Computed values

ZnPbS₂ in No. 166, -4.5% biaxial strain in the (0001) plane by rev-vdW-DF2 -> electron effective mass 0.18 m_e
HgCdSe₂ in No. 115, -1.5% biaxial strain in the (001) plane by Stillinger-Weber (force field) -> volume 27.5 Å³/atom
Li2AgBi in Fm-3m by SCAN -> calculated band gap 0.00 eV
ZrTi2N3 in P-3m1 by PBE -> density of states within about 0.2 eV of the Fermi level 0.362 states/eV per atom